Computed values

Pd8TeSe2 in C2/m was studied in r²SCAN, where its free-carrier plasma energy without interband screening equals 3.37 eV, its lowest principal unscreened plasma frequency equals 3.06 eV, its lowest plasmon frequency equals 14.16 eV, its negative of the ratio of the real to the imaginary part of the permittivity at 633 nm equals 0.19, its solar absorptance of an opaque sample equals 41 % and its daylight transmittance of a 10 nm film equals 29 %. Within r²SCAN+U, Ba₂AcUO₆ in P2₁/c, No. 14 is found to have an energy separation to the next valence band of the same spin of 0.00 eV and a magnitude of the VBM offset between spin channels of 1.14 eV. CaTi₂O₅ in Pbam, No. 55 was studied in r²SCAN, where its number of electrons in occupied 3d states per Ti atom equals 2.0, its titanium 3d band centre (filled states only, valence band top at zero) equals -2.93 eV, its number of electrons in occupied 2p states per O atom equals 5.0 and its oxygen 2p band centre (filled states only, valence band top at zero) equals -2.02 eV. Cs₂AgCuF₆ in I4/mmm, No. 139 was studied in r²SCAN+U, where its number of electrons in occupied 5p states per Cs atom equals 6.0, its cesium 5p band centre (filled states only, valence band top at zero) equals -5.71 eV, its number of electrons in occupied 4d states per Ag atom equals 9.4, its silver 4d band centre (filled states only, valence band top at zero) equals -2.73 eV, its number of electrons in occupied 3d states per Cu atom equals 9.1 and its copper 3d band centre (filled states only, valence band top at zero) equals -3.39 eV. Ba4FeTi2O10 in Cmce was studied in r²SCAN+U, where its spontaneous magnetization equals 0.094 T. Within r²SCAN+rVV10, C₈H₁₀N₈O₄Zn₂ in C2/c, No. 15 is found to have a number of electrons in occupied 2p states per N atom of 3.8, a nitrogen 2p band centre (filled states only, valence band top at zero) of -5.04 eV, a number of electrons in occupied 1s states per H atom of 0.6 and a hydrogen 1s band centre (filled states only, valence band top at zero) of -6.42 eV. Within r²SCAN, ZnMnSe₂ in R3m, No. 160 is found to have a number of electrons in occupied 3d states per Zn atom of 10, a zinc 3d band centre (filled states only, valence band top at zero) of -6.66 eV, a number of electrons in occupied 3d states per Mn atom of 5.3, a manganese 3d band centre (filled states only, valence band top at zero) of -2.65 eV, a number of electrons in occupied 4p states per Se atom of 5.1 and a selenium 4p band centre (filled states only, valence band top at zero) of -2.70 eV. Within r²SCAN, BaVN₃ in Cmcm, No. 63 is found to have a solar absorptance of an opaque sample of 63 %, a daylight transmittance of a 10 nm film of 38 %, a width of the energy range where the principal components of Re ε differ in sign of 0.00 eV and an average imaginary part of the interband relative permittivity (800–2500 nm) of 7.0. Within r²SCAN, ScNb2Mn3 in P4/mmm is found to have an avg. Bader charge (Sc) of 1.37 e, an avg. Bader charge (Nb) of 0.33 e and an avg. Bader charge (Mn) of -0.68 e. Within r²SCAN+rVV10, PdSnSe₄ in P2/m, No. 10 is found to have an absorption cross section per particle volume (C_abs/V) for a small sphere immersed in water, 400 to 700 nm of 17 μm²/μm³ and an absorption cross section per particle volume (C_abs/V) for a small sphere immersed in water, 700 to 1350 nm of 3.1 μm²/μm³. Within r²SCAN, V₃WRu₂ in Cmmm, No. 65 is found to have an ε″ (interband, 0.5 eV) of 76, an ε″ (interband, 0.75 eV) of 61, an ε″ (interband, 1 eV) of 92, an ε″ (interband, 1.25 eV) of 59, an ε″ (interband, 1.5 eV) of 39 and an ε″ (interband, 2 eV) of 36. Within r²SCAN, CaMg₂Au₄Zn in R3̄m, No. 166 is found to have a resistivity–mean free path product along the worst axis of 19.9 ×10⁻¹⁶ Ω m².